Simulation summary

Au/Ag(111) (single adatom, B step, triangular microfacet) / transition-state theory on r2SCAN+rVV10 (remark: this method missed its lab check on barriers) / per-path rate constant for interlayer hopping down the step at 25 °C 260000 s⁻¹ / per-path rate constant for interlayer hopping down the step at 100 °C 5.7e+06 s⁻¹ / per-path rate constant for interlayer hopping down the step at 250 °C 2e+08 s⁻¹ / per-path rate constant for interlayer hopping down the step at 400 °C 1.4e+09 s⁻¹
clean Rh(111), Mo atom (in Cl3MoO; bonded to O and 3 Cl, and to 3 Rh of the surface) of the adsorbed product of the step MoOCl4 → MoOCl3* + Cl*, θ = 1.01 nm⁻² / r2SCAN ΔSCF on r2SCAN+rVV10 geometries (remark: not checked against measurements; the product may have lower forms; less sure for a transition metal in a compound) / ΔBE(Mo 3d5/2) vs. Mo bonded to O and 4 Cl in MoOCl₄(g) (adsorbate-free surface work function added) -5.63 eV / initial-state part of the Mo 3d5/2 shift (relative to Mo bonded to O and 4 Cl in gaseous MoOCl4, after adding the adsorbate-free surface's work function) -2.36 eV / final-state (screening) part of the Mo 3d5/2 shift (relative to Mo bonded to O and 4 Cl in gaseous MoOCl4, after adding the adsorbate-free surface's work function) -3.27 eV
Al₃Ru₂ (I4/mmm), Os₂Al₃ structure, sheared on the (110) plane in the [1-10] direction, all other stresses zero / DFT (PBEsol) (remark: not checked against measurements) / engineering shear strain γ at the ideal shear strength 17.5 %
the aqueous cleavage of the Si-O bond of SiF3-OSi(OH)3 (a cluster model of SiO2) by HF, 2 further explicit waters, etchant at 1 mol/L, associative path / ωB97M-V/C-PCM//B3LYP-D4 (remark: this method missed its lab check) / product-complex free energy at 25 °C, referenced to the free reactants 32.4 kJ/mol
alpha-Al2O3 (R-3c), N on O's site, net spin 1 μB at charge 0 and 0 μB at charge -1 / HISS (remark: such barriers missed their lab check, and real ones can be far lower) / classical hole capture barrier at charge -1 from the configuration coordinate diagram 0.70 eV / hole capture barrier from Marcus theory (initial charge state -1) 0.63 eV
zinc-blende BP (F-43m), Cr_B defect, BTE-RTA, T = 300 K, q = -1, n_def = 1e20 cm⁻³, carrier-phonon scattering not included / r2SCAN + T-matrix and Boltzmann transport (remark: this method missed its lab check on dopants that give free carriers) / phonon frequency at 50% cumulative lattice thermal conductivity 3.3 THz / phonon mean free path (MFP) at which cumulative κ reaches 50% of the total 640 nm
a-InGaO (In:Ga = 1:5), 13 O atoms (those within 4 Å of the defect) at interstitial H (charge -1; as H on metal; nearest metals Ga at 1.5 Å, In at 2.3 Å, Ga at 2.3 Å, Ga at 3.5 Å and Ga at 3.5 Å) / DFT (r2SCAN) (remark: not checked against measurements; a learned potential made the glass; usually not the lowest form at this charge; includes a lasting rearrangement of the glass; without the cell's charged background, about 0.2 eV higher per unit of positive charge) / mean O 1s ΔBE (initial state, same atoms, defective minus defect-free) -0.17 eV
Al₃YN₄ (Cm), Li_Al defect, alloy with ordered site occupancy, 2a crystallographic site with 4 adjacent nitrogen atoms, 1.95 Å away on average / DD-RSH-CAM (remark: this charge state isn't settled) / d_NN(Li–N) at q = +2 1.95 angstrom / lithium displacement from the lattice site in the +2 charge state 0.77 angstrom / d_NN(Li–N) at q = +1 2.01 angstrom / lithium displacement from the lattice site in the +1 charge state 0.55 angstrom / d_NN(Li–N) at q = 0 1.95 angstrom / lithium displacement from the lattice site in the 0 charge state 0.47 angstrom
clean AlN(10-10) surface, ordered monolayer of the carboxylic acid C12H22O2 (R-COOH → RCOO* + H*, R = undec-10-enyl, H* on a surface anion) / BEEF-vdW on rev-vdW-DF2 geometries (remark: this kind of calculation missed its lab check) / most stable coverage by energy per molecule (among 2.59, 3.24 and 4.32) 3.24 molecules/nm²
a-InGaO (In:Ga = 3:1), O atom (bonded to 4 In; 3.56 Å from the defect) at an O vacancy (charge +2; the missing O was bonded to 3 In and 1 Ga; nearest metals In at 2.1 Å, In at 2.2 Å, In at 2.6 Å, Ga at 2.6 Å and In at 3.6 Å) / HSE06 on r2SCAN geometries (remark: such values missed their lab check; a learned potential made the glass) / ¹⁷O quadrupolar coupling constant C_Q 2.56 MHz
a-InGaO (In:Ga = 1:2), Ga atom (neighbours O at 1.80, 1.82, 1.90 and 1.99 Å; nearest metal Ga at 2.97 Å; 2.1 Å from the defect) at an O vacancy (charge +2; the missing O was bonded to 1 In and 2 Ga; nearest metals Ga at 2.1 Å, Ga at 2.2 Å, In at 2.9 Å, In at 3.3 Å and Ga at 3.4 Å) / HSE06 ΔSCF on r2SCAN geometries (remark: not checked against measurements; a learned potential made the glass; without the cell's charged background, about 0.2 eV higher per unit of positive charge) / gallium 2p core-level binding energy minus its mean value in the film without defects 0.35 eV
low quartz (SiO₂), Tc_Si defect, charge 0, spin 1/2, about C2 symmetry, nucleus: Tc with 4 O at 1.85 to 1.86 Å, part of the defect and with the most spin / DD-PBE0 on HSE06 geometries (remark: not checked against measurements; the ground state is unsure) / e²qQ/h of ⁹⁹Tc -6.77 MHz
ZB AlN containing 4.17% beryllium and 4.17% tin (cation basis), zero stress, one Al₄₄Be₂Sn₂N₄₈ special quasirandom structure (SQS) / r2SCAN+rVV10 / effective coordination number (ECN) of Al 4.0 / mean interatomic distance from Al to its bonded neighbors 1.890 angstrom / effective coordination number (ECN) of Sn 4.0 / mean interatomic distance from Sn to its bonded neighbors 2.039 angstrom / effective coordination number (ECN) of Be 3.9 / mean interatomic distance from Be to its bonded neighbors 1.833 angstrom
gas-phase TS for protolytic formation of Pt(OOH)Cl(CO)₂ from PtCl₂(CO)₂ and H₂O₂ with release of HCl, on the S = 0 spin surface / ωB97X-D3(BJ) / modulus of the imaginary frequency ω‡ 115 cm^-1 / internuclear distance R(Cl–H) of the additional bond between the two reactant fragments 2.09 angstrom / Mayer bond order of the additional Cl–H bond between the two reactants 0.19 / sum of Hirshfeld charges on the atoms of the first reactant -0.04 e
*Al(N(CH₃)₂)2(Me-amd) → *Al(N(CH₃)₂)2 + *Me-amd over RuAl(110) (Al/Ru-terminated), Me-amd: N,N'-dimethylacetamidinate / harmonic transition-state theory on RPBE//rev-vdW-DF2 / log10 of the reverse reaction rate per site in s⁻¹ at unit coverages and 300 °C 7.6 / log₁₀ of the surface reaction probability per collision from the gas phase at 300 °C -11.2
amorphous InGaZnO₄ with a low mass density of 5.53 g cm⁻³, O atom (neighbours Ga at 1.83 Å (which has 4 O), In at 2.14 Å (6 O), Zn at 2.15 Å (4 O), In at 2.59 Å (5 O)), melt-quench model no. 7, without defects, 1 eV smearing, energy calibration from the experimental ZnO peak position / r2SCAN with a full core hole (remark: such values missed their lab check; a learned potential made the glass) / rising-edge energy at 0.25 Mb in the O K-edge absorption spectrum 531.79 eV / intensity-weighted mean energy of the O K-edge absorption (528–548 eV) 538.16 eV / position of the 1st of 3 absorption peaks at the O K edge 533.5 eV / position of the 2nd of 3 oxygen K-edge absorption peaks 535.7 eV / O K-edge XAS peak energy E_peak (3rd of 3) 542.8 eV
amorphous Ga-Zn oxide (Ga:Zn = 1:2), Zn atom (with a share of the trapped electrons; neighbours O at 1.97, 2.00 and 2.03 Å; nearest metal Ga at 2.37 Å; 2.61 Å from the defect) at interstitial H (charge -1; as a hydroxyl; nearest metals Zn at 2.4 Å, Zn at 2.5 Å, Zn at 2.6 Å, Zn at 2.6 Å and Ga at 3.2 Å) / DFT (r2SCAN) (remark: not checked against measurements; a learned potential made the glass; metals trap two of the electrons, and in HSE06 such forms are almost never as stable as charge +1; includes a lasting rearrangement of the glass; without the cell's charged background, about 0.2 eV higher per unit of positive charge; with the core hole its sign may differ) / initial-state ΔBE(Zn 1s) vs. the Zn mean in the defect-free film 0.30 eV / ΔE_B(Zn 1s, initial state) with respect to the same site in the defect-free cell 0.73 eV
baddeleyite-type HfO₂, (Ba_Hf + S_O) complex, ground-state configuration in each charge state / DFT (r2SCAN) (remark: its two charges lie on unlike sites or axes; not checked against measurements) / (0/2-) transition level above the valence band 1.97 eV / pressure coefficient of the energy separation from the VBM up to the (0/-2) level 8 meV/GPa / linear pressure coefficient of E_CBM − ε(0/-2) -3 meV/GPa
initially bare ZrN(100), after adsorbing 14.3 O per nm², removal of one surface atom as Zr(g), 0.84 nm² cell / rev-vdW-DF2//r2SCAN+rVV10 (remark: not checked against measurements; a rebuilt layer, which a real surface needn't reach; an upper bound; the slab may be too thin) / energy of removal at the most favourable site found, using surface ligands where any are needed 12.15 eV
Al₃InAs₄ (P-43m), Cu_In defect, chemically ordered alloy, growth conditions giving the lowest formation energy, Δμ(Cu) = 0 eV, Δμ(In) = -0.77 eV with respect to elemental Cu and In / r2SCAN with HSE06 band edges (remark: the defect may not keep this charge in a larger cell; not checked against measurements) / formation energy E_f of the defect with charge +2 for a Fermi level at the top of the valence band 2.33 eV
TaCl₅ adsorption on fluorinated bixbyite In₂O₃(111), bridging F coverage 3.4 nm⁻², molecular adsorption, coverage 0.56 nm⁻² / ωB97M-V//r2SCAN+rVV10 (remark: not checked against measurements; a bond of the surface opens) / energy of adsorption, negative when adsorption is favorable -2.40 eV
isolated Ru adatom on Au(111) under 3% biaxial tensile strain / RPBE (remark: the same calculation in r2SCAN+rVV10 missed its lab check on metal adatoms; the adatom is metastable, as it's lower once it enters or rearranges the surface) / E_ads (vs. isolated atom, negative = bound) -2.785 eV
Be substituting for Ga at the 180° domain wall on (21-30) in wurtzite GaN, an IDB* broken by a kink at every 2.5 cells, which steps forward by shifting these kinks along, carrying one defect of charge -1 on every 87 Å² of wall / r2SCAN+rVV10 (remark: not checked against measurements; uncorrected for its images' field, which can attract the wall) / activation energy for the domain wall to step through the defect (easier direction) 1.096 eV / harder-direction activation barrier for a domain-wall step across the defect 1.097 eV / overall energy barrier for the domain wall to pass the defect, easier direction 1.280 eV / ΔE_barrier for the DW to pass the defect, overall, harder direction 1.281 eV
clean Mo(110), ordered monolayer of the phosphonic acid C6H2F5O3P (R-PO(OH)2 → RPO3H* + ½ H2, R = pentafluorophenyl), areal density 2.86 nm⁻², 1-molecule supercell / optB88-vdW on rev-vdW-DF2 geometries (remark: not checked against measurements; noisy by about 0.05 eV) / substrate work function before coating 4.84 eV